First-principles data

At the rev-vdW-DF2//r2SCAN+rVV10 level, the reaction Hf(NMe2)4 → C8H23HfN4* + H* (by C-H scission; Hf(NMe2)4 = tetrakis(dimethylamido)hafnium) at a full inhibitor layer of butylphosphonic acid (bound by BuPO3H2 → PC4H10O3* + ½ H2; 5.4 per nm²) on bare W(110) (1.48 nm² cell) (remark: not checked against measurements; a structure isn't fully relaxed; from a constrained structure, not a true saddle) shows an ETS relative to the separated reactants of 8.30 eV, an Ea from the adsorbed state of 8.94 eV and a ΔETS, inhibited minus uninhibited surface, each at its best site of 11.34 eV. According to rev-vdW-DF2//r2SCAN+rVV10, the reaction O-H* + Mo(C6H6)2 → O-Mo(C6H6)(C6H6·H)* at a full inhibitor layer of (dimethylamino)trimethylsilane (bound by SiMe3(NMe2) + H* → SiC3H9* + C2H7N; 2.8 per nm²), less one molecule per cell, on a-SiO2 (4.1 OH/nm²) (lateral cell area: 1.45 nm²) (remark: not checked against measurements; a structure isn't fully relaxed; one patch of a glass that a learned potential made; the slab has a lower form) has an ETS relative to the separated reactants of 1.58 eV, a ΔETS, inhibited minus uninhibited surface, each at its best site of 1.56 eV and a reaction energy to the adsorbed products, relative to the separated reactants of 0.16 eV. At the rev-vdW-DF2//r2SCAN+rVV10 level, the reaction MoCl5 → MoCl4* + Cl* at a full inhibitor layer of bis(dimethylamino)dimethylsilane (bound by SiMe2(NMe2)2 + H* → SiC4H12N* + C2H7N; 2.3 per nm²) on hydroxylated monoclinic ZrO2(-111), with 4.5 bridging OH per nm² (1.33 nm² cell) (remark: not checked against measurements; from a constrained structure, not a true saddle; the reference layer relaxed to a lower form) shows an ETS relative to the separated reactants of 3.49 eV, an Ea from the adsorbed state of 3.88 eV and a ΔETS, inhibited minus uninhibited surface, each at its best site of 5.97 eV. According to r2SCAN+rVV10, the reaction N-H* + MoCl5 → N-MoCl4* + HCl at a full inhibitor layer of benzotriazole (bound by benzotriazole + NH2* → C6H4N3* + NH3; 3.4 per nm²) on amorphous Si3N4 with 4.3 NH2 and 4.3 NH per nm² (1.16 nm² cell) (remark: not checked against measurements; a higher saddle may lie on the way; an unconfirmed saddle; its edge-sharing tetrahedra may be unusually reactive; one patch of a glass that a learned potential made; the slab has a lower form) has an ETS relative to the separated reactants of 1.87 eV, an Ea from the adsorbed state of 2.58 eV and a ΔETS, inhibited minus uninhibited surface, each at its best site of 2.86 eV. At the HSE06-D3(BJ)//r2SCAN+rVV10 level, the etch step (*Si)2SiCl2 + Cl(g) → (*Si)SiCl3 + *Si• (Cl• breaking the Si-Si back bond; once the site has reacted with 1 Cl2) on Si(100)-(2×1), with one Cl on each dimer atom (1.18 nm² cell) (remark: this method missed its lab check on barriers; includes the strain of a crowded layer; semilocal DFT tends to lower or remove radicals' barriers; the path was followed in a higher electronic state; the saddle may be that of another motion; without the halogen atom's spin-orbit coupling) shows a transition state energy with respect to the separated reactants of -0.19 eV. According to ωB97M-V//r2SCAN+rVV10, the reaction O-H* + HfCpCl3 → O-HfCl3* + CpH (HfCpCl3 = trichloro(cyclopentadienyl)hafnium) on amorphous Al2O3 with 7.2 OH per nm² (1.11 nm² cell) (remark: r2SCAN+rVV10 missed its lab check on barriers; a higher saddle may lie on the way; one patch of a glass that a learned potential made; other bonds change too; the slab has a lower form) has an ETS relative to the separated reactants of -0.58 eV. At the optB88-vdW//r2SCAN+rVV10 level, the reaction RuCpEt(CO)2 → Ru(C5H5)Et(CO)* + CO* (RuCpEt(CO)2 = dicarbonyl(cyclopentadienyl)(ethyl)ruthenium) at a full inhibitor layer of (dimethylamino)trimethylsilane (bound by SiMe3(NMe2) → SiC5H14N* + ½ H2; 1.9 per nm²) on clean Ru(0001) surface (lateral cell area: 1.57 nm²) (remark: not checked against measurements; the inhibitors move aside, over an unknown barrier; the top may be a constrained point on the way into the layer) shows an ETS relative to the separated reactants of -0.30 eV and a ΔETS, inhibited minus uninhibited surface, each at its best site of 2.26 eV. According to rev-vdW-DF2//r2SCAN+rVV10, the reaction O-H* + AlMe2(OiPr) → O-AlMe(OiPr)* + CH4 (AlMe2(OiPr) = isopropoxodimethylaluminium) on TiN(111) + 1 ML O (next-layer N sites) + 1/3 ML H (on O) (lateral cell area: 0.93 nm²) (remark: r2SCAN+rVV10 missed its lab check on barriers) has an ETS relative to the separated reactants of -1.74 eV. According to HSE06-D3(BJ)//r2SCAN+rVV10, the reaction O-[C3H9Si]* + Ru(EtCp)2 → O-Ru(EtCp)* + [C3H9Si]EtCp (Ru(EtCp)2 = bis(ethylcyclopentadienyl)ruthenium) at a full inhibitor layer of (dimethylamino)trimethylsilane (bound by SiMe3(NMe2) + H* → SiC3H9* + C2H7N; 3.4 per nm²), less one molecule per cell, on a-InGaZnO4 (6.9 OH/nm²) (lateral cell area: 1.16 nm²) (remark: not checked against measurements; from a constrained structure, not a true saddle; one patch of a glass that a learned potential made; the slab has a lower form) has an ETS relative to the separated reactants of 5.53 eV and an Ea from the adsorbed state of 6.33 eV. According to r2SCAN+rVV10, the reaction Mo(MeCp)(CO)2(NO) → O* + C8H7MoNO2* (Mo(MeCp)(CO)2(NO) = dicarbonyl(methylcyclopentadienyl)(nitrosyl)molybdenum) at a full inhibitor layer of acetylacetone (enol) (bound by Hacac → C5H7O2* + ½ H2; 3.3 per nm²) on clean Mo(110) surface (lateral cell area: 1.54 nm²) (remark: not checked against measurements; a higher saddle may lie on the way; the inhibitors move aside, over an unknown barrier) has an ETS relative to the separated reactants of 1.47 eV, an Ea from the adsorbed state of 2.12 eV and a ΔETS, inhibited minus uninhibited surface, each at its best site of 8.25 eV. According to r2SCAN+rVV10, the reaction Hf(NEtMe)4 → HfC12H32N4(H)* (in which the surface's O-H bond parts, with what it took from the surface in brackets; Hf(NEtMe)4 = tetrakis(ethylmethylamido)hafnium) at a full inhibitor layer of aniline (bound by aniline + OH* → C6H6N* + H2O; 4.2 per nm²), less one molecule per cell, on amorphous HfO2 with 6.7 OH per nm² (1.19 nm² cell) (remark: not checked against measurements; one patch of a glass that a learned potential made) has an ETS relative to the separated reactants of -0.80 eV, a ΔETS, inhibited minus uninhibited surface, each at its best site of 0.81 eV and a reaction energy to the adsorbed products, relative to the separated reactants of -1.26 eV. According to optB88-vdW//r2SCAN+rVV10, the reaction CoCp2 → Co(C5H5)* + C5H5* (CoCp2 = bis(cyclopentadienyl)cobalt) at a full inhibitor layer of aniline (bound by aniline → C6H6N* + ½ H2; 5.4 per nm²), less one molecule per cell, on clean Cu(111) surface (lateral cell area: 1.48 nm²) (remark: not checked against measurements; a surface atom is drawn up, over an unknown barrier; from a constrained structure, not a true saddle) has an ETS relative to the separated reactants of 3.05 eV, an Ea from the adsorbed state of 4.01 eV and a ΔETS, inhibited minus uninhibited surface, each at its best site of 2.43 eV. According to r2SCAN+rVV10, the reaction Si-N + H2O → Si-OH + H-N of one molecule with one Si-N bond in a-SiCN:H (21 at.% H, Si46N32C26H28) (a single typical 1.79 Å bond between the attacked Si (bound to 4 N) and the leaving N (bound to 3 Si, angles to the bond 115° and 124°)) (remark: barely checked against measurements; the glass is a bond-switching model; this glass's gap and easiest reactions may be those of defects; probably about 0.2 eV too low, to judge by coupled cluster on molecules) has an ETS (vs. free gas + empty glass) of 1.82 eV.